Simulation summary

With optB88-vdW//r²SCAN+rVV10, we obtain for the reaction O-H* + Ru(tmm)(CO)3 → O-Ru(CO)3(tmm·H)* (Ru(tmm)(CO)3 = tricarbonyl(trimethylenemethane)ruthenium) at a full inhibitor layer of benzoic acid (bound by PhCOOH + OH* → C7H5O2* + H2O; 3.4 per nm²), less one molecule per cell, on amorphous SiO2 with 4.1 OH per nm² (1.45 nm² cell) (remark: not checked against measurements; one patch of a glass that a learned potential made; the slab has a lower form) a ΔE_TS (vs. separated reactants) of 0.90 eV, an activation barrier from the adsorbed state of 1.98 eV, a change in transition-state energy due to the inhibitor (inhibited − uninhibited, most favorable site on each) of 1.00 eV and an E(adsorbed products) − E(separated reactants) of 0.27 eV.